Simulation summary

Q: What does hybrid DFT (HSE06) give for a Rh atom occupying a Nb lattice site in B-niobium(V) oxide (remark: this charge state isn't settled)?
A: The nearest-neighbour Rh–O distance, charge state -1 is 1.86 Å, the displacement of Rh from the lattice site in charge state -1 is 0.20 Å, the nearest-neighbour Rh–O distance, charge state -2 is 1.97 Å and the displacement of Rh from the lattice site in charge state -2 is 0.23 Å.